Computed values

Task: estimate the r2SCAN+rVV10 result for 1L-GaGeTe/1L-PtSeS.
Answer: binding energy per unit area 13.69 meV/Å², vdW gap width 3.588 Å and potential step due to the interface dipole -0.229 eV

Task: estimate the r2SCAN meta-GGA result for Ru on ZnTe(001).
Answer: energy per unit interface area 1.70 J m⁻²

Q: What does r2SCAN+rVV10 with HSE06 band edges give for InGaAs2(112) [zincblende (110)] on CaMg2N2(10-11)?
A: The Ev(film) - Ev(substrate) is 0.38 eV and the Ec(film) - Ec(substrate) is -2.37 eV.

Q: What does a dielectric-dependent hybrid + SOC give for the interface of LaInxLu1−xO3 (x = 0.25) with LaScO3 on LaScO3(001)?
A: The Ev(first layer) - Ev(second layer) is 0.393 eV, the theoretical energy gap of the first layer is 6.059 eV and the theoretical energy gap of the second layer is 6.168 eV.

Q: What does dielectric-dependent PBE0 give for amorphous In0.6Si0.4O1.46N0.16 on 4H-SiC (remark: a learned potential made the glass)?
A: The theoretical Eg of the dielectric is 3.804 eV.

Task: estimate the r2SCAN+rVV10 result for PaN(100) grown on ZnAs2(100) (remark: this method failed a lab check: work of separation).
Answer: work per unit area to separate the interface into two free surfaces 1.21 J m⁻²

Q: What does r2SCAN+rVV10 with HSE06 band edges give for Mg2Si(111) on trigonal La2O3(0001)?
A: The Ev(film) - Ev(substrate) is 3.37 eV and the Ec(film) - Ec(substrate) is -1.36 eV.

Task: estimate the r2SCAN meta-GGA result for the CdZnTe2(001)/Ru interface.
Answer: energy per unit interface area 1.46 J m⁻²